formula & space group & case & method & remark & result \\
\hline
clean (110) facet of W & - & reaction Mo(CO)6 → Mo(CO)5* + CO* at a full inhibitor layer of bis(dimethylamino)dimethylsilane (bound by SiMe2(NMe2)2 → SiC4H12N* + C2H6N*; 1.3 per nm²), 1.48 nm² cell & r2SCAN+rVV10 & not checked against measurements; other bonds change too; the inhibitors move aside, over an unknown barrier; the top may be a constrained point on the way into the layer & transition-state energy (relative to the separated reactants) -0.27 eV; shift of the transition-state energy by the inhibitor (inhibited less uninhibited surface, each at its best site) 5.33 eV \\
non-crystalline In-Ga oxide of metal composition In:Ga = 1:1 & - & In atom (bonded to 6 O; to 5 O without the defect; 2.53 Å from the defect) at interstitial H (charge -1; as a hydroxyl; nearest metals In at 2.4 Å, Ga at 2.5 Å, In at 2.5 Å, In at 2.7 Å and Ga at 3.0 Å) & LAK on r2SCAN geometries & such values missed their lab check, which had only other elements; a learned potential made the glass; metals trap two of the electrons, and in HSE06 such forms are almost never as stable as charge +1; includes a lasting rearrangement of the glass & quadrupole coupling C_Q of ¹¹⁵In 150 MHz \\
the gas-phase reaction Pt(CO)3(CNMe) → Pt(CO)2(CNMe) + CO & - & CNMe: methyl isocyanide & PBE0-D3(BJ) & not checked against measurements & bond dissociation enthalpy at 298 K 62.3 kJ/mol; reaction entropy at 298 K and 1 bar 163 J/(mol K) \\
low-density a-InGaZnO4 (ρ = 4.75 g/cm³) & - & O atom (bonded to 1 In and 2 Ga; 3.22 Å from the defect) at interstitial H (charge +1; as a hydroxyl; nearest metals Zn at 2.4 Å, In at 2.5 Å, Zn at 2.6 Å, Ga at 3.3 Å and Ga at 3.7 Å) & DFT-r2SCAN & not checked against measurements; a learned potential made the glass; without the cell's charged background, about 0.2 eV higher per unit of positive charge; with the core hole its sign may differ & initial-state O 1s binding-energy shift (relative to its element's mean in the defect-free film) -0.05 eV; initial-state O 1s binding-energy shift (relative to the same atom without the defect) 0.12 eV \\
Ir1 O2 & P4_2/mnm & F(i) diffusion, at the highest saddle for diffusion in three dimensions, F next to 2 Ir and 4 O, host O displaced off the lattice sites & DFT-r2SCAN & - & vibrational energy ħω of F in the fixed host (lower of two modes across the path) 48 meV; vibrational energy ħω of F in the fixed host (higher of two modes across the path) 91 meV \\
Ir(C2H4) adsorbed on Ir(111) precovered with 3.9 I per nm² & - & 1.03 nm² cell & optB88-vdW//rev-vdW-DF2 & the same calculation in rev-vdW-DF2 missed its lab check on clean surfaces & formation energy (against Ir(s), CH4(g) and H2(g)) 2.01 eV; change in adsorption energy from the clean surface (positive if weaker) -0.02 eV \\
reaction [TaO(OH)3(H2O)2] + H2NSO3⁻ + H⁺ ⇌ [Ta(H2NSO3)(OH)4(H2O)] + H2O in aqueous solution & - & ligand, in any protonation state: sulfamate & r2SCAN-D4/SMD//B3LYP-D4 with no outer waters and a literature proton hydration energy & not checked against measurements, and ωB97M-V/SMD's mean absolute error on binding constants is 8.1 log units & log10 of the equilibrium constant at 25 °C 4.4 \\
isolated neutral Se–Sb atom pair & - & lowest electronic state found, head-on collision, by centre-of-mass energy & scalar-relativistic MP2 & not checked against measurements & distance of closest approach (at 1 eV) 1.873 Å; distance of closest approach (at 3 eV) 1.806 Å; distance of closest approach (at 10 eV) 1.652 Å; distance of closest approach (at 30 eV) 1.440 Å; distance of closest approach (at 100 eV) 1.158 Å; distance of closest approach (at 300 eV) 0.913 Å \\